When Sc₃Ni₂Ga₃ [P6̄2m] is calculated with r2SCAN meta-GGA, the ρ × λ (worst axis) is 25.8 ×10⁻¹⁶ Ω m².

We ran HSE06 hybrid DFT on LuZrF₇ [P2₁] and found that its calculated direct band gap is 8.40 eV, its calculated band gap with SOC is 8.36 eV and its calculated Eg^dir (with SOC) is 8.37 eV.